Calculations on a Si dangling bond (backed by three Si) (charge 0; spin moment 1 μB; 0.8 Å into the Si0.75Ge0.25 from the interface; nearest its centre are Si at 0.0 Å, Si at 2.3 Å and Si at 2.3 Å) in a stack of SiO₂-capped Si₀.₇₅Ge₀.₂₅(001) pseudomorphically strained to silicon with PBEsol on HSE06 geometries (remark: atoms' shifts narrowly missed their lab check; one small model of the interface; the alloy is an ordered stand-in) yield a defect-induced initial-state ΔE_B(O 1s) for one atom at a distance of 3.7 Å from the defect center of 0.02 eV, a defect-induced initial-state Si 2p binding-energy shift averaged over 2 atoms 3.8 Å from the defect center of 0.01 eV, a defect-induced initial-state Si 2p binding-energy shift averaged over 3 atoms 4.0 Å from the defect center of -0.01 eV, a defect-induced initial-state Si 2p binding-energy shift averaged over 2 atoms 4.1 Å from the defect center of 0.00 eV and a defect-induced initial-state ΔE_B(O 1s) for one atom at a distance of 4.1 Å from the defect center of -0.02 eV.
Calculations on an O vacancy with added N (charge -1; 1.0 Å into the amorphous HfO2 from the interface; nearest its centre are N at 0.0 Å, Hf at 2.0 Å and Hf at 2.0 Å) in a stack of a-HfO₂/a-InGa₃Zn₂O₈ stack with PBEsol on HSE06 geometries (remark: atoms' shifts narrowly missed their lab check; one small model of the interface) yield a defect-induced initial-state ΔE_B(O 1s) for one atom at a distance of 3.4 Å from the defect center of -0.18 eV, a defect-induced initial-state O 1s binding-energy shift averaged over 2 atoms 3.5 Å from the defect center of -0.26 eV, a defect-induced ΔE_B(O 1s) (initial state, one atom 3.6 Å from the defect center, lower of 2 distinct values there) of -0.37 eV, a defect-induced initial-state O 1s binding-energy shift for one atom 3.6 Å from the defect center (higher-valued of 2 site types at that distance) of -0.16 eV and a defect-induced initial-state Zn 2p binding-energy shift averaged over 2 atoms 3.7 Å from the defect center of -0.17 eV.